| compound | space group | system | theory | RPBE activation energy for H₂ dissociation from the gas phase [eV] | H₂ dissociation TS energy (RPBE) [eV] | final-state energy EFS for H₂ dissociation (adjacent fragments, RPBE) [eV] |
|---|---|---|---|---|---|---|
| AuIn₂ | Fm-3m | (111) slab | RPBE | 1.48 | 1.48 | 1.08 |